DFT results

Formula  Case  Theory  Remark  Result
F_O in amorphous In-Ga oxide (In:Ga = 2:1)  O site, d(O–In) = 2.12, 2.15, 2.24, 2.26 Å in the pristine structure  r2SCAN meta-GGA  a learned potential made the glass; not checked against measurements; one site in one model  incorporation energy of ½F2 into the O vacancy (initial charge 0, final charge +1, Fermi energy at the CBM, negative if exothermic) -4.99 eV; incorporation energy of ½F2 into the O vacancy (initial charge +2, final charge +1, Fermi energy at the CBM, negative if exothermic) -4.60 eV
N occupying the oxygen site in amorphous 1:1:2 In-Ga-Zn oxide  in place of an O atom that had two Zn neighbors at 1.92 and 1.95 Å and one In neighbor at 2.11 Å  r2SCAN meta-GGA  a learned potential made the glass; not checked against measurements, and a related check on crystals missed; one site in one model  incorporation energy of ½N2 into the O vacancy (initial charge 0, final charge -1, Fermi energy at the CBM, negative if exothermic) 0.83 eV; incorporation energy of ½N2 into the O vacancy (initial charge +2, final charge -1, Fermi energy at the CBM, negative if exothermic) 0.90 eV
Cl_O in low-density a-InGaZnO4 (4.75 g/cm³)  threefold O site in the pristine host, with Ga at 1.82 Å and In at 2.06 and 2.11 Å  DD-PBE0  a learned potential made the glass; not checked against measurements; one site in one model; a lower form of another sort isn't counted  incorporation energy of ½Cl2 into the O vacancy (initial charge 0, final charge +1, Fermi energy at the CBM, negative if exothermic) -0.79 eV; incorporation energy of ½Cl2 into the O vacancy (initial charge +2, final charge +1, Fermi energy at the CBM, negative if exothermic) -2.39 eV
N occupying the oxygen site in amorphous 3:2:1 In-Ga-Zn oxide  in place of an O atom that had two Ga neighbors at 1.85 and 1.88 Å and one In neighbor at 2.20 Å  r2SCAN meta-GGA  a learned potential made the glass; not checked against measurements, and a related check on crystals missed; one site in one model  incorporation energy of ½N2 into the O vacancy (initial charge 0, final charge -1, Fermi energy at the CBM, negative if exothermic) 0.20 eV; incorporation energy of ½N2 into the O vacancy (initial charge +2, final charge -1, Fermi energy at the CBM, negative if exothermic) 1.33 eV
N occupying the oxygen site in amorphous 4:1:1 In-Ga-Zn oxide  O site, first coordination shell in the undefected structure: 3 In at 2.08, 2.12, 2.13 Å  HSE06 (relaxed in HSE06)  a learned potential made the glass; not checked against measurements, and a related check on crystals missed; one site in one model  incorporation energy of ½N2 into the O vacancy (initial charge 0, final charge -1, Fermi energy at the CBM, negative if exothermic) 1.76 eV; incorporation energy of ½N2 into the O vacancy (initial charge +2, final charge -1, Fermi energy at the CBM, negative if exothermic) 2.08 eV
F_O in amorphous In-Zn oxide (In:Zn = 1:2)  O site originally coordinated by two Zn at 1.96 and 2.03 Å and two In at 2.06 and 2.46 Å  HSE06 hybrid DFT  a learned potential made the glass; not checked against measurements; one site in one model  incorporation energy of ½F2 into the O vacancy (initial charge 0, final charge +1, Fermi energy at the CBM, negative if exothermic) -3.91 eV; incorporation energy of ½F2 into the O vacancy (initial charge +2, final charge +1, Fermi energy at the CBM, negative if exothermic) -5.83 eV
N occupying the oxygen site in amorphous 1:4:1 In-Ga-Zn oxide  first shell of the O site before the defect is introduced: Ga at 1.91 Å, Zn at 1.92 Å, In at 2.44 Å  HSE06 hybrid DFT  a learned potential made the glass; not checked against measurements, and a related check on crystals missed; one site in one model  incorporation energy of ½N2 into the O vacancy (initial charge 0, final charge -1, Fermi energy at the CBM, negative if exothermic) -0.46 eV; incorporation energy of ½N2 into the O vacancy (initial charge +2, final charge -1, Fermi energy at the CBM, negative if exothermic) -0.21 eV
F_O in amorphous In-Ga oxide (In:Ga = 1:2)  averaged over 4 sites where the replaced O was coordinated by 2 In and 1 Ga  HSE06 hybrid DFT  a learned potential made the glass; not checked against measurements  incorporation energy of ½F2 into the O vacancy (initial charge 0, final charge +1, Fermi energy at the CBM, negative if exothermic) -3.83 eV; incorporation energy of ½F2 into the O vacancy (initial charge +2, final charge +1, Fermi energy at the CBM, negative if exothermic) -4.84 eV
N on O's site in amorphous In-Ga-Zn oxide (In:Ga:Zn = 1:3:2)  mean over sites  HISS  a learned potential made the glass; not checked against measurements, and a related check on crystals missed  incorporation energy of ½N2 into the O vacancy (initial charge 0, final charge -1, Fermi energy at the CBM, negative if exothermic) -0.63 eV; incorporation energy of ½N2 into the O vacancy (initial charge +2, final charge -1, Fermi energy at the CBM, negative if exothermic) -2.22 eV
N on O's site in amorphous In-Ga-Zn oxide (In:Ga:Zn = 3:1:1)  mean over sites  HISS  a learned potential made the glass; not checked against measurements, and a related check on crystals missed  incorporation energy of ½N2 into the O vacancy (initial charge 0, final charge -1, Fermi energy at the CBM, negative if exothermic) 0.16 eV
N_O in amorphous In-Zn oxide (In:Zn = 1:1)  at the oxygen position bound to zinc at 1.97, 1.98 and 2.02 Å and to indium at 2.21 Å before defect formation  HSE06 (relaxed in HSE06)  a learned potential made the glass; not checked against measurements, and a related check on crystals missed; one site in one model  incorporation energy of ½N2 into the O vacancy (initial charge 0, final charge -1, Fermi energy at the CBM, negative if exothermic) 0.37 eV; incorporation energy of ½N2 into the O vacancy (initial charge +2, final charge -1, Fermi energy at the CBM, negative if exothermic) 1.25 eV
Cl occupying the oxygen site in amorphous 1:2:1 In-Ga-Zn oxide  first shell of the O site before the defect is introduced: Ga at 1.85 Å, Zn at 1.94 Å, In at 2.27 Å  HSE06 hybrid DFT  a learned potential made the glass; not checked against measurements; one site in one model  incorporation energy of ½Cl2 into the O vacancy (initial charge 0, final charge +1, Fermi energy at the CBM, negative if exothermic) -2.14 eV; incorporation energy of ½Cl2 into the O vacancy (initial charge +2, final charge +1, Fermi energy at the CBM, negative if exothermic) -3.30 eV
F_O in amorphous In-Ga oxide (In:Ga = 1:1)  in place of an O atom that had two Ga neighbors at 1.88 and 1.93 Å and one In neighbor at 2.17 Å  r2SCAN meta-GGA  a learned potential made the glass; not checked against measurements; one site in one model; includes a lasting rearrangement of the glass  incorporation energy of ½F2 into the O vacancy (initial charge 0, final charge +1, Fermi energy at the CBM, negative if exothermic) -5.31 eV; incorporation energy of ½F2 into the O vacancy (initial charge +2, final charge +1, Fermi energy at the CBM, negative if exothermic) -4.17 eV
Cl_O in amorphous Ga-Zn oxide (Ga:Zn = 5:1)  O site, first coordination shell in the undefected structure: 3 Ga at 1.87, 1.93, 1.95 Å  HSE06 (relaxed in HSE06)  a learned potential made the glass; not checked against measurements; one site in one model; includes a lasting rearrangement of the glass  incorporation energy of ½Cl2 into the O vacancy (initial charge 0, final charge +1, Fermi energy at the CBM, negative if exothermic) -0.84 eV; incorporation energy of ½Cl2 into the O vacancy (initial charge +2, final charge +1, Fermi energy at the CBM, negative if exothermic) -1.66 eV
F occupying the oxygen site in amorphous 2:1:2 In-Ga-Zn oxide  O site originally coordinated by two Zn at 1.93 and 1.93 Å and two In at 2.16 and 2.22 Å  HSE06 hybrid DFT  a learned potential made the glass; not checked against measurements; one site in one model  incorporation energy of ½F2 into the O vacancy (initial charge 0, final charge +1, Fermi energy at the CBM, negative if exothermic) -4.56 eV; incorporation energy of ½F2 into the O vacancy (initial charge +2, final charge +1, Fermi energy at the CBM, negative if exothermic) -4.79 eV
N_O in amorphous Ga-Zn oxide (Ga:Zn = 1:1)  in place of an O atom that had two Ga neighbors at 1.80 and 1.83 Å and one Zn neighbor at 1.95 Å  HISS  a learned potential made the glass; not checked against measurements, and a related check on crystals missed; one site in one model  incorporation energy of ½N2 into the O vacancy (initial charge 0, final charge -1, Fermi energy at the CBM, negative if exothermic) -0.28 eV; incorporation energy of ½N2 into the O vacancy (initial charge +2, final charge -1, Fermi energy at the CBM, negative if exothermic) -2.37 eV
Cl occupying the oxygen site in amorphous 10:1:1 In-Ga-Zn oxide  threefold O site in the pristine host, with Ga at 1.84 Å and In at 2.04 and 2.14 Å  HSE06 (relaxed in HSE06)  a learned potential made the glass; not checked against measurements; one site in one model; includes a lasting rearrangement of the glass  incorporation energy of ½Cl2 into the O vacancy (initial charge 0, final charge +1, Fermi energy at the CBM, negative if exothermic) -1.62 eV; incorporation energy of ½Cl2 into the O vacancy (initial charge +2, final charge +1, Fermi energy at the CBM, negative if exothermic) -1.55 eV
N_O in amorphous In-Ga oxide (In:Ga = 3:1)  O site, original bond lengths 1.85 Å (Ga) and 2.17, 2.31, 2.32 Å (In)  HSE06 (relaxed in HSE06)  a learned potential made the glass; not checked against measurements, and a related check on crystals missed; one site in one model  incorporation energy of ½N2 into the O vacancy (initial charge 0, final charge -1, Fermi energy at the CBM, negative if exothermic) 0.14 eV; incorporation energy of ½N2 into the O vacancy (initial charge +2, final charge -1, Fermi energy at the CBM, negative if exothermic) 0.03 eV
F on O's site in amorphous In-Zn oxide (In:Zn = 2:1)  at an O site originally bonded to Zn at 1.96 Å, Zn at 2.04 Å, In at 2.13 Å, In at 2.20 Å  HSE06 hybrid DFT  a learned potential made the glass; not checked against measurements; one site in one model  incorporation energy of ½F2 into the O vacancy (initial charge 0, final charge +1, Fermi energy at the CBM, negative if exothermic) -4.55 eV; incorporation energy of ½F2 into the O vacancy (initial charge +2, final charge +1, Fermi energy at the CBM, negative if exothermic) -3.92 eV
F on O's site in amorphous In-Ga-Zn oxide (In:Ga:Zn = 5:1:3)  mean over sites  r2SCAN meta-GGA  a learned potential made the glass; not checked against measurements; the sites that gave a value needn't be typical  incorporation energy of ½F2 into the O vacancy (initial charge 0, final charge +1, Fermi energy at the CBM, negative if exothermic) -5.08 eV; incorporation energy of ½F2 into the O vacancy (initial charge +2, final charge +1, Fermi energy at the CBM, negative if exothermic) -4.10 eV
N_O in amorphous Ga-Zn oxide (Ga:Zn = 1:5)  in place of an O atom that had two Ga neighbors at 1.82 and 1.84 Å and one Zn neighbor at 1.98 Å  HSE06 hybrid DFT  a learned potential made the glass; not checked against measurements, and a related check on crystals missed; one site in one model  incorporation energy of ½N2 into the O vacancy (initial charge 0, final charge -1, Fermi energy at the CBM, negative if exothermic) -0.41 eV; incorporation energy of ½N2 into the O vacancy (initial charge +2, final charge -1, Fermi energy at the CBM, negative if exothermic) -0.69 eV
single N-for-O substitution in amorphous-phase Ga2O3  O site, first coordination shell in the undefected structure: 3 Ga at 1.86, 1.86, 1.91 Å  r2SCAN meta-GGA  a learned potential made the glass; not checked against measurements, and a related check on crystals missed; one site in one model  incorporation energy of ½N2 into the O vacancy (initial charge 0, final charge -1, Fermi energy at the CBM, negative if exothermic) -1.12 eV; incorporation energy of ½N2 into the O vacancy (initial charge +2, final charge -1, Fermi energy at the CBM, negative if exothermic) -3.40 eV
N occupying the oxygen site in amorphous 4:2:3 In-Ga-Zn oxide  first shell of the O site before the defect is introduced: Ga at 1.80 Å, Zn at 1.89 Å, In at 2.14 Å  DD-PBE0  a learned potential made the glass; not checked against measurements, and a related check on crystals missed; one site in one model  incorporation energy of ½N2 into the O vacancy (initial charge 0, final charge -1, Fermi energy at the CBM, negative if exothermic) -0.02 eV; incorporation energy of ½N2 into the O vacancy (initial charge +2, final charge -1, Fermi energy at the CBM, negative if exothermic) -0.87 eV
N_O in amorphous Ga-Zn oxide (Ga:Zn = 1:2)  O site, original bond lengths 1.85 Å (Ga) and 1.97, 2.02, 2.12 Å (Zn)  DD-PBE0  a learned potential made the glass; not checked against measurements, and a related check on crystals missed; one site in one model  incorporation energy of ½N2 into the O vacancy (initial charge 0, final charge -1, Fermi energy at the CBM, negative if exothermic) -0.14 eV; incorporation energy of ½N2 into the O vacancy (initial charge +2, final charge -1, Fermi energy at the CBM, negative if exothermic) -1.82 eV